Simulation summary

At the r2SCAN level, apatite pentacalcium fluoride triphosphate shows a density of 3.21 g/cm³, an E_compound − E_competing phases of -40 meV atom⁻¹ and an E_coh of 5.90 eV atom⁻¹. When it is measured, the density is 3.2007 g/cm³ (fluorapatite, hexagonal, X-ray).
According to r2SCAN+rVV10, orthorhombic KCu2TaSe4 (space group Ama2, No. 40) has a density of 5.44 g/cm³, an E_compound − E_competing phases of -2 meV atom⁻¹ and an E_coh of 4.37 eV atom⁻¹.
At the vdW-DF-cx level, tetragonal TaNbSe (space group P4/nmm, No. 129) shows a density of 10.65 g/cm³, an E_compound − E_competing phases of -6 meV atom⁻¹ and a DOS(E_F) of 0.54 per eV per atom.
According to r2SCAN+rVV10, orthorhombic lanthanum dititanate (space group Cmc21, No. 36) has a density of 5.85 g/cm³, an E_compound − E_competing phases of 6 meV atom⁻¹ and an E_coh of 7.17 eV atom⁻¹. In experiments on La2Ti2O7 (monoclinic layered perovskite, P21), the density is 5.78 g/cm³ (theoretical density from unit cell).